When Ta2Pr2O7Cl2(010) [C2/m, no. 12] (top layer Ta2Pr2O7Cl2, then Ta2Pr2O7Cl2, from the bulk band edges) is calculated with HSE06 hybrid DFT (remark: 4f levels left out), the electron affinity is 2.61 eV. When the (110) surface of GeV4S8 [I-4m2] (ending in 2 S over 2 S and 2 V) is calculated with r2SCAN meta-GGA, the moment within spheres of topmost atoms (V) is 1.31 μB. When Ca_Al in brownmillerite-type Al2Ca2O5 (site 4a at 0 0 0.49) is calculated with r2SCAN with HSE06 band edges (remark: further charges may be stable), the emission width at 300 K (electron capture at charge 0) is 0.81 eV. When Li_Zn in Ga2ZnO4 [Imma, no. 74] is calculated with DD-RSH-CAM (remark: further charges may be stable), the transition level above valence band (0/-1) is 1.02 eV and the transition level below conduction band (0/-1) is 3.86 eV. When Sc2Si9B36C(20-1) [Cm, no. 8] (top layer a half-occupied layer of Sc, then Si3B3C, from the bulk band edges) is calculated with r2SCAN meta-GGA, the ionization potential is 5.13 eV. When S vacancy in PtP2S6 [C2] (site 4c at 0.24 0.84 0.24, in the growth that favours it most) is calculated with r2SCAN+rVV10 with HSE06 band edges (remark: further charges may be stable), the formation energy with Fermi level at valence band top (charge +2) is 1.65 eV, the formation energy with Fermi level at valence band top (charge 0) is 1.41 eV, the formation energy with Fermi level at valence band top (charge -1) is 2.61 eV and the formation energy with Fermi level at valence band top (charge -2) is 4.84 eV. We ran r2SCAN meta-GGA on InCa2N(021) [Cmcm, no. 63] (top layer a half-occupied layer of Ca, then N) and found that its surface energy is 0.79 J/m². When V_La in orthorhombic ScLaO3 is calculated with r2SCAN with HSE06 band edges, the transition level above valence band (-2/-3) is 1.32 eV and the transition level below conduction band (-2/-3) is 4.53 eV.